Q: What does DFT (r2SCAN) give for TiO2 [C2/m]?
A: The volumetric mass density is 3.46 g/cm3, the ΔE vs. competing phases is 45 meV atom⁻¹ and the energy of cohesion is 6.74 eV per atom.
In the lab, TiO2 (phase not stated) shows a cohesive energy of 435 kcal/mol. In the lab, TiO2 (rutile, P42/mnm) shows a density of 4.24 g/cm³.

Task: estimate the DFT (r2SCAN) result for the (130) surface of MnCo3 [Cmmm].
Answer: γ_surf 2.5 J m⁻²

Q: What does Boltzmann equation in PET-MAD, on a structure that the potential relaxed and DFT didn't give for W₂AlO₂F₉ [P4/m] (temperature: 300)?
A: The MLIP-BTE ⟨κ_lat⟩ at 300 K is 2.60 W/(m K), the κph at 300 K along the most thermally conductive direction, from the BTE using a machine learning potential (MLP) is 4.49 W/(m K), the κL along the lowest-κ direction at 300 K (MLIP, BTE) is 1.66 W/(m K), the anisotropy factor κ_lat(max)/κ_lat(min) at T = 300 K from the BTE with MLIP force constants is 2.70, the direction-averaged LTC in the isotopically pure limit at 300 K (MLP-based phonon BTE) is 2.61 W/(m K) and the average phonon linewidth as a percentage of frequency at 300 K from a BTE calculation with a machine learning potential (MLP) is 7.52 %.

Task: estimate the r2SCAN+rVV10 result for CoSiSe [P21/c].
Answer: bulk modulus B 139 GPa

Task: estimate the Boltzmann equation in PET-MAD, on a structure that the potential relaxed and DFT didn't result for α-AlF3 [R-3c] (temperature: 300).
Answer: MLIP-BTE ⟨κ_lat⟩ at 300 K 19.34 W/(m K), κph at 300 K along the most thermally conductive direction, from the BTE using a machine learning potential (MLP) 23.76 W/(m K), κL along the lowest-κ direction at 300 K (MLIP, BTE) 17.13 W/(m K), anisotropy factor κ_lat(max)/κ_lat(min) at T = 300 K from the BTE with MLIP force constants 1.39, direction-averaged LTC in the isotopically pure limit at 300 K (MLP-based phonon BTE) 19.34 W/(m K) and average phonon linewidth as a percentage of frequency at 300 K from a BTE calculation with a machine learning potential (MLP) 1.10 %
In the lab, AlF3 (phase not stated) shows a thermal conductivity of 0.31 W/(m K) (cross-plane, 0.194-0.544 um film on sapphire).

Task: estimate the DFT (r2SCAN) result for Ni2InGa [P-6m2].
Answer: volumetric mass density 8.06 g/cm3, ΔE vs. competing phases 45 meV atom⁻¹, energy of cohesion 3.89 eV per atom and DOS(EF) 0.36 per eV per atom

Task: estimate the DFT (r2SCAN) result for Hf₂NiS₄ [Cm].
Answer: E_f -1.6 eV per atom

Q: What does anisotropic Eliashberg theory in r2SCAN give for Zr4Zn2O [C2/m]?
A: The anisotropic Eliashberg Tc with the r2SCAN functional (incl. SOC correction, if any) is 6.6 K.